DFT results

Task: estimate the SevenNet-0 (machine-learned potential) result for indium incorporated on the titanium sublattice (InTi) (site 1 of 2) in HfSe8Ti2Zr (space group No. 25) (1-in-4 replacement) (remark: doubtful: it relaxed to a cell whose proportions differ from the given one's by over 8%).
Answer: substitution energy E_sub 2.1 eV

Task: estimate the SevenNet-0 (machine-learned potential) result for nitrogen incorporated on the oxygen sublattice (NO) in cubic OSZr (1-in-8 replacement).
Answer: substitution energy E_sub 3.7 eV

Task: estimate the LDA result for nitrogen incorporated on the oxygen sublattice (NO) (next to 1 Si) in sillimanite (Al2O5Si) (1-in-20 replacement) (remark: doubtful: it includes the strain energy of another functional's geometry).
Answer: substitution energy E_sub 5.1 eV

Task: estimate the PBE result for scandium incorporated on the niobium sublattice (ScNb) in C2NbTa (space group No. 166) (1-in-7 replacement).
Answer: substitution energy E_sub -0.8 eV

Task: estimate the PET-OMat-S (machine-learned potential) result for iron incorporated on the molybdenum sublattice (FeMo) in a sheet of MoS2 (1-in-12 replacement).
Answer: substitution energy E_sub 2.5 eV

Q: What does PET-OMat-S+D3(BJ) (machine-learned potential) give for Al substituting for Sn in HfSnS4 (space group Imma) (1 in 4)?
A: The substitution energy E_sub is -0.8 eV.

Task: estimate the PBE result for Se substituting for As in marcasite-type RuAs2 (space group Pnnm) (1 in 16) (remark: doubtful: it includes the strain energy of another functional's geometry).
Answer: substitution energy E_sub 0.2 eV

Q: What does r2SCAN give for indium incorporated on the molybdenum sublattice (InMo) (site 2 of 2) in MoN2Ti (space group No. 156) (1-in-8 replacement)?
A: The substitution energy E_sub is 3.3 eV.

Task: estimate the PET-OMAD-S (machine-learned potential) result for In substituting for Ga (next to 4 Ga and 8 Ta) in Ta2Ga3 (space group P4/m) (1 in 18).
Answer: substitution energy E_sub 0.8 eV

Q: What does PBEsol give for titanium incorporated on the hafnium sublattice (TiHf) in CHf2N (space group No. 164) (1-in-18 replacement)?
A: The substitution energy E_sub is 0.4 eV.

Q: What does MACE-MPA-0 (machine-learned potential) give for bismuth incorporated on the germanium sublattice (BiGe) (3-fold site) in CGe2Si2Sn (space group No. 156) (at a (0001) biaxial strain of -2% (ordered structure's axes), site fraction 1/8)?
A: The substitution energy E_sub is 1.1 eV.

Task: estimate the r2SCAN result for nitrogen incorporated on the carbon sublattice (NC) in C2HfTi (space group No. 166) (1-in-14 replacement).
Answer: substitution energy E_sub -2.3 eV